Simulation summary

Task: estimate the HSE06 on r2SCAN+rVV10 geometries result for Hf₀.₅Zr₀.₅O₂:(Sr,Ta) in the polar Pca2₁ phase, on 6.25% and 12.5% of cation sites respectively (unstressed, a single quasi-random Hf₁₃Zr₁₃Ta₄Sr₂O₆₄ supercell, uniform P reversal in which polar and spacer layers trade places) (remark: another path to the same state is lower).
Answer: theoretical bandgap energy (at the transition state) 5.4 eV

Task: estimate the r2SCAN+rVV10 result for one Ar atom in WO₃ glass (guest at the saddle point, in the migration bottleneck of one glass model, centred 2.71 Å from the nearest atom before gas insertion, tightest contact Ar to O 2.97 Å) (remark: a learned potential made the glass; its cells are open ones, with large voids; a lower path may be missing; the top is approximate, as no saddle converged).
Answer: Ar Bader charge 0.00 e, maximum atomic displacement of the glass 0.30 Å and glass-network distortion energy ΔE_dist 0.03 eV

Task: estimate the r2SCAN on r2SCAN+rVV10 geometries result for reacted Ta(NMe2)5 (split into C8H24N4Ta (on Hf and O) and C2H6N (on Hf)) on bare (001) surface of monoclinic HfO₂ (adsorbed at a surface density of 0.95 × 10¹⁴ per cm²) (remark: the surface is metastable, as it has a lower form; includes a rearrangement of the slab; other products may be lower).
Answer: vacuum-level shift upon adsorption (vs. the adsorbate-free surface) -1.28 eV

Task: estimate the rev-vdW-DF2 result for C–H bond cleavage of C5H6* to C5H5* and H* over Al-terminated Ni₂Al₃(10-11) (remark: not checked against measurements).
Answer: energy change of the surface reaction, each species adsorbed on its own -0.13 eV

Q: What does DD-PBE0 on HSE06 geometries give for substitutional Pt on the Si site (Pt(Si)) in β-silicon carbide (3C polytype, charge -1, spin 3/2, about Td symmetry, nucleus: C with 4 Si at 1.89 Å, 5.66 Å from the atom with the most spin, mean of 12 alike)?
A: The carbon-13 contact hyperfine coupling is 0.58 MHz, the b(¹³C) (where A∥ = a + 2b) is 0.12 MHz and the integrated spin magnetization in the atom's Voronoi volume is 0.001 electrons.

Task: estimate the HSE06 result for Al on Zn's site next to Na on Zn's site in wurtzite ZnO [P63mc] (in its lowest form at each charge) (remark: not checked against measurements).
Answer: defect relaxation volume for q = 0 1.2 Å³, rate of change of formation energy with (001) in-plane biaxial tensile strain at charge 0 -32 meV/%, dE_f/dε for uniaxial stress ∥ [100] (ε > 0 in tension, q = 0, min. over orientations) -20 meV/% and dE_f/dε for uniaxial stress ∥ [100] (ε > 0 in tension, q = 0, max. over orientations) -3 meV/%

Q: What does r2SCAN give for substitutional Te on the O site (Te(O)) in bixbyite indium oxide [Ia-3] (total magnetic moment 0 μB for q = +4 and 1 μB for q = +3) (remark: it has rearranged away from the named sites; one charge is never the lowest (negative U))?
A: The configuration coordinate displacement ΔQ for the +4/+3 transition is 4.06 amu^½ Å and the largest atom displacement on changing charge state, +4/+3 is 0.29 Å.

Task: estimate the HSE06 at r2SCAN's lattice result for a complex of Be at an interstitial site and substitutional B on the Ga site (Beᵢ–B(Ga)) in wurtzite gallium nitride (charge +2, Cs symmetry, local vibrational mode: the 3rd highest of 13).
Answer: harmonic vibrational frequency 860 cm⁻¹

Task: estimate the transition-state theory with Eckart tunneling on PW6B95-D3(BJ)//ωB97X-D3(BJ) result for the protolytic elimination of HF from IrF₆ + CH₃SH to form Ir(CH₃S)F₅ in the gas phase (remark: the same calculation in ωB97M-V missed its lab check on rates; one step's saddle wasn't found in DFT; needs a change of spin, so may be far slower; strong spin-orbit coupling is left out).
Answer: log₁₀ k_∞(100 °C) on the quartet PES (k_∞ in cm³ molecule⁻¹ s⁻¹) -13.4, log₁₀ k_∞(200 °C) on the quartet PES (k_∞ in cm³ molecule⁻¹ s⁻¹) -13.2, log₁₀ k_∞(300 °C) on the quartet PES (k_∞ in cm³ molecule⁻¹ s⁻¹) -13.1 and log₁₀ k_∞(400 °C) on the quartet PES (k_∞ in cm³ molecule⁻¹ s⁻¹) -12.9

Q: What does r2SCAN with HSE06 band edges give for substitutional Pb on the Ge site (Pb(Ge)) in alpha-quartz germanium dioxide [P3₁21] (remark: such peaks were too low in GaN)?
A: The PL band maximum ħω_max for radiative capture of a VBM hole in charge state -2 is 2.81 eV.

Q: What does r2SCAN with HSE06 band edges give for substitutional Cr on the Mg site (Cr(Mg)) in ordered Mg₀.₁₂₅Zn₀.₈₇₅Se [F-43m] (ordered alloy) (remark: less sure for a partly filled d or f shell; the host's gap may be too narrow; this method missed its lab check)?
A: The trap level E_t − E_v (+/0) is 0.94 eV, the trap depth E_c − E_t (+/0) is 1.55 eV, the trap level E_t − E_v (0/−) is 2.19 eV and the trap depth E_c − E_t (0/−) is 0.31 eV.

Task: estimate the HSE06-D3(BJ)//r2SCAN+rVV10 result for the reaction O-H* + TiCl4 → O-TiCl3* + HCl (first ligand exchange) on hydroxylated α-Al₂O₃(1-102) surface with 4.1 nm⁻² terminal and 4.1 nm⁻² bridging OH (lateral cell size 1.22 nm²).
Answer: theoretical pre-reaction bandgap of the thin slab with surface states included 6.15 eV, E_HOMO (slab, vs. vacuum, before reaction) -7.38 eV and lowest unoccupied eigenvalue of the slab prior to the step (E_vac = 0) -1.23 eV

Task: estimate the r2SCAN result for lanthanum and vanadium co-doped tetragonal-phase ZrO₂ (P42/nmc), at 3.12% and 3.12% of cation sites, respectively (0 GPa, Zr₃₀LaVO₆₄ quasirandom supercell, single configuration) (remark: not checked against measurements).
Answer: shortest cell edge in the pseudocubic setting 5.109 Å, b_pc (a_pc ≤ b_pc ≤ c_pc) 5.115 Å and max(a_pc, b_pc, c_pc) 5.246 Å

Task: estimate the r2SCAN+rVV10 result for the reaction O-Ta(NMe2)2(OH)2* + H2O → O-Ta(NMe2)(OH)3* + HNMe2 (co-reactant's ligand exchange; following O-H* + Ta(NMe2)5 → O-Ta(NMe2)4* + HNMe2 and then O-Ta(NMe2)4* + H2O → O-Ta(NMe2)3(OH)* + HNMe2 and then O-Ta(NMe2)3(OH)* + H2O → O-Ta(NMe2)2(OH)2* + HNMe2; the grafted Ta is bonded to one O and one OH of the surface) on α-cristobalite SiO2(101) with 4.9 single silanols per nm² (1.63 nm² cell).
Answer: zero-point correction to the barrier height measured from the adsorbed reactants -0.08 eV, ΔZPE (separated reactants → transition state) 0.04 eV, zero-point energy correction to the adsorption energy before reaction 0.11 eV and vibrational zero-point energy of the separated products relative to the separated reactants 0.13 eV

Q: What does optB88-vdW//rev-vdW-DF2 give for Al(C₂H₅)₃* on Al/Sc-terminated Al₃Sc(111) precovered with 5.2 C₂H₅/nm² (lateral cell area: 1.16 nm²) (remark: the same calculation in rev-vdW-DF2 missed its lab check on clean surfaces)?
A: The adsorption energy (negative values indicate binding) is -0.91 eV.

Q: What does r2SCAN ΔSCF give for an N atom (bonded to 6 Ta at 2.19 to 2.29 Å; 3.1 Å from the defect's centre; 2.3 Å into the electrode from the electrode's outer plane) at an N vacancy (in the electrode's outer plane) in a stack of TaN(001)/a-Al₂O₃/TaN(001) MIM structure with 4.8 added oxygen atoms per nm² (remark: atoms' shifts narrowly missed their lab check; one small model of the interface; the stack has a lower, rebuilt form)?
A: The defect-induced shift in the N 1s binding energy of the same atom is -0.37 eV.

Task: estimate the HSE06 + transition-state theory with r2SCAN prefactors result for an O vacancy in amorphous In-Ga-Zn oxide (In:Ga:Zn = 2:1:3) (mean over sites) (remark: a learned potential made the glass; not checked against measurements; leaves out hops that are too fast for the theory, which lowers the mean).
Answer: base-10 logarithm of the transition-state-theory rate (per second) for the lowest-barrier vacancy hop, q = +2, 400 °C 8.1

Task: estimate the ωB97X-D3(BJ) result for gaseous CoCp(py)⁻ (doublet, anion of: (cyclopentadienyl)(pyridine)cobalt).
Answer: center-to-ligand d_min(Co–C) 2.157 Å, longest center-to-ligand Co–C distance 2.217 Å, r(Co-N) 1.934 Å and Cg–Co–N angle (Cg = Cp ring centroid) 164 degrees

Q: What does r2SCAN+rVV10 on rescaled PBEsol geometries give for the (100) surface of Ni [Fm-3m] (unreconstructed) (remark: not checked against measurements)?
A: The specific surface energy is 2.8 J/m^2.
As measured, Ni (Fm-3m) has a mean surface energy of 1.9 J/m² (at high temperature, weighted wire creep).

Task: estimate the r2SCAN with a full core hole result for an O atom (neighbours Ga at 1.82 Å (which has 4 O), Zn at 1.90 Å (4 O), Zn at 1.94 Å (4 O)) in amorphous InGaZnO4 (cooled at 3 K/ps) (defect-free, quenched sample 7, 1 eV broadening, energy scale calibrated to ZnO's measured peak) (remark: not checked against measurements; a learned potential made the glass).
Answer: X-ray absorption cross-section σ at O K-edge peak 1 of 2 1.16 Mb and σ_peak (O K-edge, 2nd of 2 peaks) 0.55 Mb

Task: estimate the HSE06 (relaxed in HSE06) result for Cl on O's site in amorphous Ga-Zn oxide (Ga:Zn = 1:1) (remark: a learned potential made the glass; not checked against measurements; some of its traps are shallow in r2SCAN, and may ionise in a larger cell).
Answer: σ[ε(+1/-1)], site-to-site 0.22 eV

Q: What does r2SCAN give for a Zn atom (neighbours O at 1.93, 2.01 and 2.09 Å; H at 1.63 Å; nearest metal In at 3.14 Å; 1.63 Å from the defect) at an O vacancy holding one H (charge -1; as H on metal; the missing O was bonded to 4 Zn; nearest metals Zn at 1.6 Å, Zn at 1.8 Å, Zn at 1.8 Å, Zn at 2.3 Å and Zn at 3.1 Å) in amorphous mixed oxide of indium, gallium and zinc in the atomic proportions 1:3:6 (remark: such values missed their lab check; a learned potential made the glass; metals trap two of the electrons, and in HSE06 such forms are almost never as stable as charge +1)?
A: The ⁶⁷Zn quadrupole coupling C_Q (eQV_zz/h) is -12.8 MHz and the quadrupole asymmetry parameter η is 0.40.

Q: What does DD-r2SCAN give for Mn on Zr's site in monoclinic ZrO2 [P21/c] (net spin 4 μB at charge -1 and 5 μB at charge -2) (remark: from an extrapolated curve; such barriers missed their lab check, and real ones can be far lower)?
A: The E_b,n (classical, CC diagram, q = -1 before capture) is 0.30 eV.

Q: What does r2SCAN give for Si migration by the vacancy mechanism in ScAl [Pm-3m] (starting from Si on Sc's site and a vacancy of Sc, whose lowest pair has Si moved to Al's site)?
A: The Bader charge on Si in the most stable configuration is -1.88 e, the magnetic moment of Si in the lowest-energy state is 0 μ_B, the ground-state relaxation volume is -20.7 Å³, the shortest Si-Sc distance in the lowest-energy state is 2.81 Å and the shortest Si-Al distance in the lowest-energy state is 2.84 Å.

Q: What does PBE0-D3(BJ)//ωB97X-D3(BJ) give for the product complex of the gas-phase protolysis PtF₆ + CH₃C(O)OH → Pt(CH₃C(O)O)F₅ + HF (triplet state) (remark: not checked against measurements; strong spin-orbit coupling is left out)?
A: The enthalpy relative to the separated reactants at 298 K is -132.6 kJ/mol.

Task: estimate the r2SCAN result for interstitial C in RuO2 [P42/mnm] (another low site, C next to 3 O, host Ru displaced off the lattice sites, 1.12 Å from the nearest ideal Ru site) (remark: not checked against measurements; run without spin, though r2SCAN would give the crystal moments).
Answer: energy relative to the most stable r2SCAN site (C with 4 O neighbors) excluding zero-point energy 0.08 eV

Task: estimate the r2SCAN+rVV10 result for the reaction 1/2 H2(g) → H(surface) on H-adsorbed Nb(110) (θ = 13.0 H/nm², initially adsorbate-free surface) (A = 0.92 nm² per surface cell) (remark: this method missed its lab check).
Answer: average ΔE of reaction over the coverage range from zero to the present coverage -1.06 eV and interval-averaged reaction energy (coverage from 9.8/nm² to the current coverage) -1.01 eV

Q: What does PBEsol ΔSCF on r2SCAN+rVV10 geometries give for an O atom (bonded to 3 Ti of the surface) of reacted acetylacetone (enol) (split into C5H7O (on Ti), O (on Ti) and H (on Ti)) on adsorbate-free Ti (0001) facet (adsorbed at a surface density of 0.84 × 10¹⁴ per cm²) (remark: its lab check passed, but had no case like this; other products may be lower)?
A: The E_B(O 1s) (E_F = 0, calibrated to one experimental line) is 530.42 eV.

Task: estimate the r2SCAN+rVV10//rev-vdW-DF2 result for the reaction Al(CH3)3* → Al(CH3)2* + CH3* on Al-terminated θ-CuAl2(001) precovered with 3.8 (Cp) per nm² (lateral cell area: 1.83 nm²) (remark: the same calculation in rev-vdW-DF2 missed its lab check on clean surfaces' barriers; the barrier may be far too high, as the path may not begin at the reactant's lowest pose; the surface itself rearranges; the layer rearranges into a higher form than its reference, and a lower one may exist; the search may have missed a lower arrangement of the layer; it binds differently on the clean surface; the clean surface's cell may differ in width).
Answer: difference in gas-referenced transition-state energy between the covered and clean surfaces (covered − clean) 1.65 eV

Q: What does DD-PBE0 on HSE06 geometries give for a complex of substitutional Zr on the Al site and substitutional Zr on the Al site (Zr(Al)–Zr(Al)) in wurtzite aluminum nitride [P6₃mc] (charge +1, spin 1/2, about Cs symmetry, nucleus: Al with 4 N at 1.88 to 1.89 Å, 5.33 Å from the atom with the most spin)?
A: The e²qQ/h of ²⁷Al is 1.46 MHz and the integrated spin magnetization in the atom's Voronoi volume is 0.004 electrons.

Q: What does rev-vdW-DF2 give for Co(CO)₃(NO)* on Si-terminated CoSi₂(111) precovered by N(CH₃)₂* at 2.7 nm⁻² (lateral cell area: 1.12 nm²)?
A: The Co–C bond distance in the adsorbate is 1.79 Å, the C–O bond distance in the adsorbate is 1.15 Å, the Co–N bond distance in the adsorbate is 1.66 Å and the N–O bond distance in the adsorbate is 1.16 Å.

Task: estimate the r2SCAN+rVV10//rev-vdW-DF2 result for HCO adsorbed on Ir(211) precovered with 1.6 (Cp) per nm² (1.82 nm² cell) (remark: the same calculation in rev-vdW-DF2 missed its lab check on clean surfaces).
Answer: energy of formation from CH₄(g), H₂O(g) and H₂(g) 0.75 eV